{"formula": "CuHg2AlS4", "sg": "I-4, #82", "case": "T/K = 300", "xc": "r2SCAN", "phonon thermal conductivity [W/(m·K)]": 0.93, "lattice thermal conductivity without isotope scattering [W/(m·K)]": 0.93, "phonon thermal conductivity for a grain size of 100 nm [W/(m·K)]": 0.61, "thermal diffusivity α (lattice only) [mm²/s]": 0.54, "ρc_v [MJ/(m³ K)]": 1.72, "anharmonic phonon line width in % of frequency (heat-capacity-weighted average)": 4.6}